We ran ωB97X-D3(BJ) on the gas-phase formation of SiH4 and CH3OH from SiH3OCH3 and H2 by protonolysis and found that its Si-H distance (new bond in the first product) is 1.48 Å, its Si-H Mayer bond order (new bond in the first product) is 0.96, its Hirshfeld charge on the Si in the first product is 0.29 e, its H-O distance (new bond in the second product) is 0.96 Å and its H-O Mayer bond order (new bond in the second product) is 0.98.
We ran ωB97X-D3(BJ) on the gas-phase oxidative addition Ru(PhEt) + SiHCl3 → RuH(SiCl3)(PhEt) (PhEt: ethylbenzene) (remark: an atom bridges the metal and another atom in the product) and found that its Si-H distance (broken bond, in the product) is 2.26 Å, its Si-H Mayer bond order (broken bond, in the product) is 0.15, its Ru-Si distance (new bond in the product) is 2.21 Å, its Ru-Si Mayer bond order (new bond in the product) is 0.99, its Ru-H distance (new bond in the product) is 1.60 Å and its Ru-H Mayer bond order (new bond in the product) is 0.79.
We ran B3LYP-D4/C-PCM on the intermediate in the aqueous cleavage of the Si-H bond of SiH(SiH3)2-H (a cluster model of silicon) by HF (4 further explicit waters, etchant at 1 mol/L, associative path; at this point: adduct) and found that its Si-H distance (bond to the leaving group) is 1.491 Å, its Si-F distance (new bond) is 1.974 Å and its angle between the new bond and the bond to the leaving group is 84 degrees.
We ran ωB97X-D3(BJ) on the ligand-exchange pathway from SiF4 + SiH(CH3)3 to SiHF3 + SiF(CH3)3 in the gas phase and found that its Si-H distance (new bond in the first product) is 1.46 Å, its Si-H Mayer bond order (new bond in the first product) is 0.97, its Hirshfeld charge on the Si in the first product is 0.61 e, its Si-F distance (new bond in the second product) is 1.62 Å, its Si-F Mayer bond order (new bond in the second product) is 1.07 and its Hirshfeld charge on the Si in the second product is 0.45 e.
When the transition state of the gas-phase insertion SiH(N(CH3)2)3 + SiF2 → CH3N(CH3)Si(N(CH3)2)(SiHF2)N(CH3)CH3 (reaction path with spin multiplicity 1) is calculated with ωB97X-D3(BJ), the Si-H distance (breaking bond) is 1.77 Å, the Si-H Mayer bond order (breaking bond) is 0.39, the Si-Si distance (forming bond) is 2.46 Å, the Si-Si Mayer bond order (forming bond) is 0.70, the Si-H distance (forming bond) is 1.69 Å and the Si-H Mayer bond order (forming bond) is 0.51.
When the vapor-phase oxidative addition (OA) step PtCl2(CO)2 + SiHCl3 → PtH(SiCl3)Cl2(CO)2 is calculated with ωB97X-D3(BJ), the Si-H distance (broken bond, in the product) is 2.64 Å, the Si-H Mayer bond order (broken bond, in the product) is 0.05, the Pt-Si distance (new bond in the product) is 2.33 Å, the Pt-Si Mayer bond order (new bond in the product) is 0.78, the Pt-H distance (new bond in the product) is 1.55 Å and the Pt-H Mayer bond order (new bond in the product) is 0.80.